DFT results

| formula | symmetry | theory | net spin moment [Bohr magnetons per atom] |
|---|---|---|---|
| orthorhombic K2MgHg2S4 | Ibam | r2SCAN+rVV10 | 0.00 |
| CaMnAlO4 | Pc | r2SCAN+U | 0.00 |
| hexagonal Al3BC | P6_3cm | DFT-r2SCAN | 0.00 |
| tetragonal Mn16Ni47B | I4/mmm | DFT-r2SCAN | 1.37 |
| GeSb7 | Pm | DFT-r2SCAN | 0.00 |
| hexagonal ZrZnIn | P6_3/mmc | DFT-r2SCAN | 0.00 |
| triclinic NaMgAl3N4 | P-1 | DFT-HSE06 | 0.00 |
| rhombohedral Sr2BiI | R-3m | r2SCAN+rVV10 | 0.00 |